Calculated properties

[LC-ωPBE-D3(BJ)/SMD//B3LYP-D4] Si-Ge bond breaking by H2O, with assistance from H3PO4, in the water-solvated Si(GeH3)(OH)2-GeH3 cluster model of SiGe, 3 added explicit waters, c(etchant) = 1 mol/L, along the associative path (remark: this method missed its lab check; the change with temperature is unreliable; ωB97M-V's barriers for Ge and SiGe are far above those from measured etch rates): log10 of the Eyring rate per bond in s⁻¹ (80 °C, 1 mol/L of etchant) = -3.4, log10 of the Eyring rate per bond in s⁻¹ (160 °C, 1 mol/L of etchant) = -2.5